First-principles data

At the DD-PBE0 on HSE06 geometries level, the Cr_Al defect in α-alumina (charge +2, spin 1/2, about C1 symmetry, nucleus: Cr with 6 O at 1.68 to 1.98 Å, part of the defect and with the most spin) (remark: not checked against measurements) shows a nuclear quadrupole coupling e²qQ/h of ⁵³Cr of -31.2 MHz.